Calculated properties

Formula & Space group & Theory & Result \\
\hline
TiSr$_{2}$GeO$_{6}$ & Fm$\bar{3}$m & r²SCANh & computed E$_{g}$ (direct) 4.10 eV; mass density 5.74 g/cc \\
Li2CaHfF8 & I-4 & DFT (r2SCAN) & lattice thermal conductivity along the most conductive direction at room temperature (BTE, r2SCAN) 4.17 W/(m·K); phonon MFP at 50% of cumulative κ$_{L}$ at room temperature from the Boltzmann transport equation with r2SCAN 34.4 nm; average lattice thermal conductivity κ$_{L}$ at room temperature without isotope scattering (Boltzmann transport equation, r2SCAN) 3.95 W/(m·K); relative weight of four-phonon processes in the scattering of heat-conducting phonons at room temperature (r2SCAN Boltzmann transport) 7 % \\
Sn$_{4}$TlBa & P6/mmm & DFT-PBEsol & lowest principal resistivity ρ$_{min}$ at room temperature (phonon scattering only) 21.30 micro-ohm cm; electrical resistivity anisotropy ratio (max/min) 2.35; phonon-limited electrical resistivity at 77 K from the Ziman formula 6.00 micro-ohm cm; temperature coefficient of the phonon-limited resistivity at room temperature 0.34 % per K; Drude relaxation time at room temperature 5.8 fs; ħω_p (PBEsol) 5.67 eV \\
AsTeI & P$\bar{3}$m1 & r²SCAN+rVV10 & mass density 5.68 g/cc; energy relative to competing phases 9 meV per atom; E$_{coh}$ 2.45 eV/atom \\
Ti$_{2}$Na$_{2}$Sb$_{2}$O & I4/mmm & DFT (r2SCAN) & magnetic moment per atom 0.0 Bohr magnetons per atom \\
Pd$_{2}$TeCl$_{2}$ & C2/c & r²SCAN+rVV10 & static dielectric constant κ 12 \\
ThBaSb$_{2}$Se$_{2}$ & Pm & DFT-PBEsol & magnetic moment per atom 0.0 Bohr magnetons per atom \\
Ti$_{3}$LiN$_{4}$ & Cmmm & PBEsol, at 300 K with vibrations & PBEsol volume at room temperature including vibrational effects 9.22 Å^3/atom \\
IrLi$_{2}$Si$_{3}$ & P6$_{3}$/mmc & DFT (r2SCAN) & minimum plasma energy over polarizations 3.93 eV; solar absorptance α$_{s}$ (flat surface) 53 %; Q$_{LSP}$ (−ε′/ε″) at 250 nm 0.04; reflectance (250 nm) 44 %; T$_{vis}$ (daylight, 10 nm thick film) 25 % \\
Li2HF & P3m1 & DFT (r2SCAN) & volume 10 Å^3/atom \\
MnFeIr4 & P4/mmm & DFT (r2SCAN) & majority-minus-minority spin polarisation of the current 0.0 %; minimum plasma frequency over all directions 3.46 eV; free-carrier plasma frequency along the direction where it is highest 5.17 eV; product of bulk resistivity and electron mean free path 9.9 10⁻¹⁶ Ω m²; resistivity–mean free path product along the most favorable axis 8.4 10⁻¹⁶ Ω m²; resistivity–mean free path product along the least favorable axis 15.4 10⁻¹⁶ Ω m² \\
CH$_{3}$Cl & Cmc2$_{1}$ & BSE on r²SCAN & Bethe-Salpeter exciton binding energy E$_{b}$ of the first Cl 1s absorption peak 5.2 eV \\